Simulation summary

* monoclinic GaVO4 (gallium vanadium oxide) (C2/m, No. 12): OFR2 (remark: doubtful: it includes the strain energy of another functional's geometry) formation energy -2.20 eV/atom
* trigonal HfMoSi2C4 (P3m1, No. 156): mBEEF formation energy 0.12 eV/atom
* rhombohedral La2PbTiO6 (lanthanum lead titanium oxide) (R3, No. 146): DFT-r2SCAN formation energy -3.11 eV/atom
* trigonal Ta3ZrW2C3 (tantalum zirconium tungsten carbide) (P3m1, No. 156): BEEF-vdW formation energy -0.43 eV/atom